Simulation summary

hydroxylated m-HfO2(-111) with 2.3 terminal and 2.3 bridging OH per nm², reaction O-H* + O-SiH2(NEt2)* → (O)2SiH2* + HNEt2 (later ligand exchange; following O-H* + SiH2(NEt2)2 → O-SiH2(NEt2)* + HNEt2; the grafted Si is bonded to one O of the surface), A_cell = 1.31 nm² / RPBE//r2SCAN+rVV10 (remark: r2SCAN+rVV10 missed its lab check on barriers; other bonds change too) / activation barrier: 0.61 eV / reverse barrier (from the adsorbed products): 0.35 eV
amorphous indium gallium zinc oxide with an atomic ratio of In:Ga:Zn = 1:3:2, O atom (neighbours Ga at 1.78 Å (which has 4 O), Ga at 1.83 Å (4 O), Zn at 2.05 Å (4 O); 2.4 Å from the defect) at interstitial H (charge -1; as H on metal; nearest metals Zn at 1.7 Å, Zn at 1.7 Å, Ga at 2.6 Å, Ga at 3.0 Å and Zn at 3.6 Å) / LAK ΔSCF on r2SCAN geometries (remark: not checked against measurements; a learned potential made the glass; usually not the lowest form at this charge; without the cell's charged background, about 0.2 eV higher per unit of positive charge) / core-level O 1s binding-energy shift (relative to its element's mean in the defect-free film): 0.32 eV
a-In-Zn-O (cation ratio In:Zn = 1:3), In atom (with a share of the trapped electrons; neighbours O at 2.13, 2.20, 2.22 and 2.29 Å; nearest metal In at 2.85 Å; 2.49 Å from the defect) at interstitial H (charge -1; as a hydroxyl; nearest metals Zn at 2.5 Å, In at 2.5 Å, Zn at 2.6 Å, In at 2.7 Å and Zn at 2.7 Å) / LAK on r2SCAN geometries (remark: such values missed their lab check, which had only other elements; a learned potential made the glass; it may ionize in a larger cell; metals trap two of the electrons, and in HSE06 such forms are almost never as stable as charge +1; the sign means little, as η is near 1) / quadrupole coupling C_Q of ¹¹⁵In: -220 MHz / field-gradient asymmetry η: 0.85
gaseous GaH2Ph, name: dihydrido(phenyl)gallium / binary-encounter-Bethe (BEB) theory on Hartree-Fock orbitals with an ωB97M-V threshold (remark: this method missed its lab check) / peak total electron-impact ionization cross section: 16.1 Å²
(0001) face of β-Si3N4 bearing 6.0 NH2 and 6.0 NH per 100 Å², reaction Al-N-H* + BCl3 → Al-N-BCl2* + HCl (next cycle's ligand exchange; following N-H* + AlMe3 → N-AlMe2* + CH4 and then N-AlMe2* + NH3 → N-AlMe(NH2)* + CH4 and then N-AlMe(NH2)* + NH3 → N-Al(NH2)2* + CH4; the grafted Al is bonded to one N and two NH2 of the surface), A_cell = 1.50 nm² / transition-state theory on HSE06-D3(BJ)//r2SCAN+rVV10 (remark: r2SCAN+rVV10 missed its lab check on barriers; the products lie above the transition state) / log10 of the rate constant of crossing the barrier in s⁻¹ (from the adsorbed state, 100 °C): 2.3 / log10 of the rate constant of crossing the barrier in s⁻¹ (from the adsorbed state, 200 °C): 4.5 / log10 of the rate constant of crossing the barrier in s⁻¹ (from the adsorbed state, 300 °C): 6.0 / log10 of the rate constant of crossing the barrier in s⁻¹ (from the adsorbed state, 400 °C): 7.0
a-SiO2 terminated by OH at an areal density of 4.1 nm⁻², band of the N-C stretch of CH2 bonded to C and N (mixed with the C-C stretch of CH3 bonded to C; 2 modes per cell) at the reacting site after the step O-H* + Hf(NEtMe)4 → O-Hf(NEtMe)3* + HNEtMe, 1.5 nm² per periodic cell / r2SCAN+rVV10 (remark: such values missed their lab check in r2SCAN+rVV10; one small patch, and a learned potential made the glass; the product may have lower forms) / harmonic wavenumber of the band's lowest mode: 875 cm-1 / harmonic wavenumber of the band's highest mode: 885 cm-1
bixbyite In2O3, point defect Y_In, In site with C2 symmetry, charge state +2, free-carrier scattering neglected, defect concentration 1 × 10²⁰ cm⁻³ / PBEsol (partly with r2SCAN force constants) + T-matrix and Boltzmann transport (remark: the same calculation in r2SCAN missed its lab check on dopants that give free carriers) / mean phonon-defect scattering rate from the mass change alone (0.5 THz): 0.00086 ns⁻¹ / mean phonon-defect scattering rate from the mass change alone (1 THz): 0.014 ns⁻¹ / mean phonon-defect scattering rate from the mass change alone (1.5 THz): 0.072 ns⁻¹ / mean phonon-defect scattering rate from the mass change alone (2 THz): 0.25 ns⁻¹ / mean phonon-defect scattering rate from the mass change alone (3 THz): 1.7 ns⁻¹ / mean phonon-defect scattering rate from the mass change alone (4 THz): 6.1 ns⁻¹
GaMe3 adsorbed on Si(100)-(2×1), with one Br on each dimer atom, adsorbed as the whole molecule, 0.85 per square nanometre / RPBE-D3//r2SCAN+rVV10 (remark: not checked against measurements; at best metastable, as a reacted form is lower in r2SCAN+rVV10) / adsorption energy (negative if bound): -0.37 eV
Ga vacancy near the SiO2 interface on both polar faces of GaN, GaN side of interface 1, 5.9 Å in, Ga-face GaN(0001) in contact with SiO2, bonded to 4 N, EF at VBM of GaN, against α-Ga / HSE (remark: one site in one model; the defect moves or rebonds away from this site; a hybrid's energy for a metal is a doubtful reference; not checked against measurements) / formation energy (charge +2): 6.10 eV
vacancy-compensated La-doped Pca2₁ Hf0.75Zr0.25O2, La on 12.5% of cation sites and vacancies on 3.12% of O sites, stress-free cell, one SQS of composition Hf21Zr7La4O62, uniform +P to -P reversal, polar ↔ spacer layers / r²SCAN (remark: the same calculation in r2SCAN+rVV10 missed its lab check; real films switch at far lower fields) / intrinsic coercive field from the path's steepest slope (forward): 20.9 MV/cm / intrinsic coercive field from the path's steepest slope (backward): 3.6 MV/cm
clean Ir(100) surface after uptake of 13.6 N atoms/nm², 1.18 nm² slab cell / r2SCAN+rVV10 (remark: a rebuilt layer, which a real surface needn't reach) / number of broken back bonds in the cell: 40
monoclinic ZrO2 [P21/c], point defect Au_Zr, net spin moment: 1 μB for charge -2, 0 μB for charge -3, metastable defect configuration for charge -2 / DD-r2SCAN (remark: it has rearranged away from the named sites; such values missed their lab check) / vertical emission energy if radiative (electron capture at charge -2): 0.93 eV / vertical photoionization energy (electron release from charge -3): 4.37 eV
alpha-Al2O3 [R-3c], C on O's site next to C on O's site, charge -1, spin 1/2, about C1 symmetry, nucleus: Al with 5 O at 1.85 to 2.05 Å and 1 C at 1.94 Å, 1.94 Å from the atom with the most spin / HSE / quadrupole coupling eQVzz/h of ²⁷Al: -14.1 MHz / field-gradient asymmetry η: 0.38 / net spin on the atom (in its Voronoi cell): 0.007 electrons / net s spin on the atom (in its PAW sphere): -0.002 electrons / net d spin on the atom (in its PAW sphere): 0.003 electrons
BH2 adsorbed on (110)-oriented molybdenum after prior adsorption of 2.3 C₅H₅ groups per nm², slab cell with a surface area of 1.75 nm² / r2SCAN+rVV10//rev-vdW-DF2 (remark: the same calculation in rev-vdW-DF2 missed its lab check on clean surfaces) / formation energy (against BH3(g) and H2(g)): -2.77 eV
wz-AlN with Zr and compensating vacancies on 6.25% and 2.08% of the cation lattice sites, respectively, (0001) layer, +1% biaxial strain, one quasi-random Al44Zr3N48 structure, lowest polarization-inversion path found with no constraint on the path, 48 formula units / HSE06 on r2SCAN+rVV10 geometries / calculated band gap (at the transition state): 3.51 eV
ScAl3 [Pm-3m], substitutional Si solute on the Al site at a coherent (111) twin boundary, twinned by reflection, its bulk site taken as zero / r2SCAN (VASP) (remark: not checked against measurements) / site energy (0.0 Å from the fault's middle, beside 8 Al and 4 Sc): -0.164 eV / site energy (2.3 Å from the fault's middle, beside 8 Al and 4 Sc): 0.015 eV / site energy (4.7 Å from the fault's middle, beside 8 Al and 4 Sc): -0.011 eV